Formula; Space group; Method; Calculated band gap [eV]
orthorhombic KNaNiF4; Fmm2, No. 42; DFT-LDA; 1.21